{"formula": "gaseous PbMe4", "case": "name: tetramethyllead", "xc": "ωB97M-V//ωB97X-D3(BJ)", "remark": "not checked against measurements; the ion is at best metastable", "adiabatic electron affinity [eV]": -0.40, "anion vertical detachment energy [eV]": 1.00}
{"formula": "Fe", "sg": "Im-3m", "case": "C_i migration, FM, p(CH4) = p(H2) = 1 bar, dilute limit assumed, compound formation neglected", "xc": "r²SCAN + harmonic transition-state theory on rescaled RPBE geometries and vibrations", "remark": "the same calculation in RPBE missed its lab check on diffusivities; this functional tends to overestimate metals' moments; beyond the dilute limit, so only a formal value", "log10 of the permeability in atoms/(m s) (800 °C)": 16.6}
{"formula": "amorphous Ga-Zn-O with Ga:Zn = 1:5", "case": "Zn atom (bonded to 4 O; 3.84 Å from the defect) at interstitial H (charge -1; as H on metal; nearest metals Zn at 1.6 Å, Zn at 1.7 Å, Zn at 2.2 Å, Zn at 2.8 Å and Zn at 3.2 Å)", "xc": "r2SCAN", "remark": "such values missed their lab check; a learned potential made the glass; usually not the lowest form at this charge; includes a lasting rearrangement of the glass", "quadrupole coupling C_Q of ⁶⁷Zn [MHz]": 30.1, "field-gradient asymmetry η": 0.60}
{"formula": "reduced-density amorphous InGaZnO4 (ρ = 4.75 g cm⁻³)", "case": "O atom (bonded to 3 Ga; 2.95 Å from the defect) at an O vacancy holding one H (charge -1; as H on metal; the missing O was bonded to 1 Ga and 2 Zn; nearest metals Ga at 1.8 Å, Zn at 2.3 Å, Zn at 2.7 Å, In at 3.1 Å and Ga at 3.8 Å)", "xc": "HSE06 on r²SCAN geometries", "remark": "such values missed their lab check; a learned potential made the glass; metals trap two of the electrons, and in HSE06 such forms are almost never as stable as charge +1", "quadrupole coupling C_Q of ¹⁷O [MHz]": 5.53}
{"formula": "amorphous In-Ga-Zn oxide (In:Ga:Zn = 4:2:3)", "case": "In atom (bonded to 6 O; 2.54 Å from the defect) at interstitial H (charge +1; as a hydroxyl; nearest metals Ga at 2.5 Å, In at 2.5 Å, In at 2.6 Å, Ga at 2.7 Å and In at 2.8 Å)", "xc": "r2SCAN", "remark": "such values missed their lab check, which had only other elements; a learned potential made the glass", "quadrupole coupling C_Q of ¹¹⁵In [MHz]": -130, "field-gradient asymmetry η": 0.85}
{"formula": "Cl atom transfer from adsorbed Ti(CH3)Cl3 to the Si-terminated C54-TiSi2(111) surface, leaving Ti(CH3)Cl2*", "xc": "RPBE//rev-vdW-DF2", "activation barrier from the adsorbed reactant [eV]": 0.89, "energy of the transition state relative to the gas-phase reactant [eV]": 0.98}
{"formula": "a-In–Ga–Zn–O with cation ratio In:Ga:Zn = 1:3:2", "case": "Ga atom (with a share of the trapped electrons; neighbours O at 1.84, 1.85 and 1.89 Å; nearest metal Ga at 2.87 Å; 1.67 Å from the defect) at an O vacancy (charge 0; the missing O was bonded to 2 Ga and 1 Zn; nearest metals Ga at 1.6 Å, Ga at 1.7 Å, Zn at 1.8 Å, Ga at 3.7 Å and Zn at 3.9 Å)", "xc": "HSE06 on r²SCAN geometries", "remark": "such values missed their lab check; a learned potential made the glass", "quadrupole coupling C_Q of ⁷¹Ga [MHz]": -16.3, "field-gradient asymmetry η": 0.47}
{"formula": "Cu (111), bare", "case": "reaction Hacac → C5H7O2* + H* (by C-H scission; Hacac = acetylacetone (enol)), 0.88 nm² supercell", "xc": "r²SCAN+rVV10", "C-H distance at the transition state (a bond that the reaction breaks) [Å]": 1.58, "lower bound on the transition state's imaginary frequency [cm-1]": 1070}
{"formula": "monoclinic HfO2", "sg": "P21/c", "case": "Ru on Hf's site, charge -1, spin 1/2, about C1 symmetry, nucleus: Hf with 7 O at 2.04 to 2.24 Å, 3.15 Å from the atom with the most spin", "xc": "r²SCAN on HSE06 geometries", "net spin on the atom (in its Voronoi cell) [electrons]": 0.001}
{"formula": "B4 Al0.75Sc0.25N with 2.08% P occupancy of the anion site", "case": "no applied stress, one SQS realization with cell contents Al36Sc12PN47", "xc": "PBEsol", "remark": "the same calculation in r2SCAN+rVV10 missed its lab check", "optical permittivity perpendicular to c": 5.32, "optical permittivity along c": 5.66}
{"formula": "the gas-phase reaction Ta(NtBu)(NEtMe)3 → Ta(NtBu)(NHMe)(NEtMe)2 + C2H4", "xc": "ωB97M(2)//PBE0-D3(BJ)", "remark": "not checked against measurements", "reaction enthalpy at 298 K [kJ/mol]": 86.8}
{"formula": "AlMe2Cl adsorbed on TiN(111), with a full layer of F in the places of the next N", "case": "coverage 1.08 per nm², intact", "xc": "r²SCAN+rVV10", "remark": "not checked against measurements; an idealized termination", "adsorption energy (against half a free [AlMe2Cl]2 molecule) [eV]": 0.14}